Ir2CoPdSi2 (P3m1); PET-OMat-S (machine-learned potential); V/N: 13 Å^3/atom